At the r2SCAN level, the (2-1-16) surface plane of NaSbF6 (sodium antimony hexafluoride) (R-3, #148) shows a surface energy γ of 0.2 J/m2.
According to r2SCAN, Co2MnSi (110) (Imm2, #44) has a surface energy γ of 2.2 J/m2.
At the r2SCAN level, Li2Mn2GeO5 (001) (Cmc21, #36) shows a surface energy γ of 0.5 J/m2.
According to r2SCAN, V3Mn4C5 (10-10) (P-3m1, #164) has a surface energy γ of 1.9 J/m2.
According to r²SCAN+U, MnFe2F8 (010) (Cmmm, #65) has a surface energy γ of 0.5 J/m2.
According to PBEsol, LiNiMo2N4 (102) (Pbcm, #57) has a surface energy γ of 1.9 J/m2.
According to r2SCAN, Be4SiN4 (010) (Cm, #8) has a surface energy γ of 2.2 J/m2.
According to r2SCAN, Mg19SbCN9S2 (10-11) (P63/mmc, #194) (remark: may be polar) has a surface energy γ of 1.4 J/m2.